Computed values

Formula & System & Functional & Remark & Result \\
\hline
a-Si$_3$N$_4$ with 4.3 NH$_2$/nm² and 4.3 NH/nm² & reaction N-H* + Mn(iPr-amd)2 → N-Mn(iPr-amd)* + HiPr-amd (Mn(iPr-amd)2 = bis(N,N'-diisopropylacetamidinato)manganese), 2.33 nm² periodic slab, gas held at 10 Pa & transition-state theory on optB88-vdW//r²SCAN+rVV10 & not checked against measurements; its edge-sharing tetrahedra may be unusually reactive; one patch of a glass that a learned potential made; the slab has a lower form & Arrhenius activation energy of desorption of the gaseous product (250 °C) 1.36 eV; log10 of the rate constant of desorption of the gaseous product in s⁻¹ (250 °C) 6.8 \\
amorphous HfO2 with 6.7 OH per nm² & reaction O-H* + MoO2Cl2 → O-MoO2Cl* + HCl at a full inhibitor layer of 3-hexyne (bound by hexyne + H* → C6H11*; 2.5 per nm²), less one molecule per cell,, 1.19 nm² cell, gas at 10 Pa & transition-state theory on r²SCAN+rVV10 & not checked against measurements; one patch of a glass that a learned potential made; with estimated vibrations & Arrhenius activation energy of desorption of the gaseous product (400 °C) 0.48 eV; log10 of the prefactor of desorption of the gaseous product in s⁻¹ (400 °C) 15.7; log10 of the rate constant of desorption of the gaseous product in s⁻¹ (400 °C) 12.1 \\
α-cristobalite SiO2(101) with 4.9 NH2 per nm² & reaction N-H* + RuCp2 → N-Ru(C5H5)* + CpH (RuCp2 = bis(cyclopentadienyl)ruthenium), 1.63 nm² cell, gas at 10 Pa & transition-state theory on ωB97M-V//r²SCAN+rVV10 & not checked against measurements; the slab has a lower form; the surface is metastable, as it has a lower form & Arrhenius activation energy of desorption of the gaseous product (250 °C) 0.90 eV; log10 of the rate constant of desorption of the gaseous product in s⁻¹ (250 °C) 9.7 \\
bare Cu(111) surface & reaction [C4H9S]* + AlEt3 → Et* + [C4H9S]AlEt2 (AlEt3 = triethylaluminium) at a full inhibitor layer of butanethiol (bound by BuSH → C4H9S* + ½ H2; 6.1 per nm²), 1.48 nm² periodic slab, gas held at 10 Pa & transition-state theory on r²SCAN+rVV10 & not checked against measurements; a surface atom is drawn up, over an unknown barrier; with estimated vibrations & Arrhenius activation energy of desorption of the gaseous product (250 °C) 0.69 eV; log10 of the prefactor of desorption of the gaseous product in s⁻¹ (250 °C) 18.5; log10 of the rate constant of desorption of the gaseous product in s⁻¹ (250 °C) 11.8 \\
bare TiN(100) & reaction C8H17S* + H2 → OctSH + H* at a full inhibitor layer of 1-octanethiol (bound by OctSH → C8H17S* + ½ H2; 5.6 per nm²), 1.78 nm² cell, gas at 10 Pa & transition-state theory on optB88-vdW//r²SCAN+rVV10 & r2SCAN+rVV10 missed its lab check on layers' densities and losses & Arrhenius activation energy of desorption of the gaseous product (250 °C) 1.62 eV; log10 of the rate constant of desorption of the gaseous product in s⁻¹ (250 °C) 5.4 \\
amorphous Al$_2$O$_3$ with 7.2×10¹⁴ OH/cm² & reaction O-H* + SiMe3(NMe2) → O-SiMe3* + HNMe2 (SiMe3(NMe2) = (dimethylamino)trimethylsilane), 1.11 nm² periodic slab, gas held at 10 Pa & transition-state theory on HSE06-D3(BJ)//r²SCAN+rVV10 & not checked against measurements; one patch of a glass that a learned potential made; the slab has a lower form & Arrhenius activation energy of desorption of the gaseous product (250 °C) 0.74 eV; log10 of the rate constant of desorption of the gaseous product in s⁻¹ (250 °C) 10.1 \\
OH/H-terminated Si(100)-(2×1) (one of each per dimer, all OH on the same side of the dimer row) & reaction Ru(dmbd)(CO)3 → Ru(dmbd)(CO)2* + CO (Ru(dmbd)(CO)3 = tricarbonyl(2,3-dimethylbutadiene)ruthenium), 1.18 nm² periodic slab, gas held at 10 Pa & transition-state theory on rev-vdW-DF2//r²SCAN+rVV10 & not checked against measurements; with estimated vibrations & Arrhenius activation energy of desorption of the gaseous product (250 °C) 0.06 eV; log10 of the rate constant of desorption of the gaseous product in s⁻¹ (250 °C) 12.8 \\